When PClF4 (Cmcm) is calculated with BSE on r2SCAN, the linear dichroism of the P K edge is 1.62 Mb and the depth of the P K edge's first peak under the conduction band by the Bethe-Salpeter equation is 3.4 eV.
When POF₃ (phosphorus oxyfluoride) (P-3m1) is calculated with BSE on r2SCAN, the linear dichroism of the P K edge is 1.59 Mb and the depth of the P K edge's first peak under the conduction band by the Bethe-Salpeter equation is 4.5 eV.
When PHF₄ (tetrafluorophosphorane) (P2₁2₁2₁) is calculated with BSE on r2SCAN, the linear dichroism of the P K edge is 1.26 Mb and the depth of the P K edge's first peak under the conduction band by the Bethe-Salpeter equation is 6.7 eV.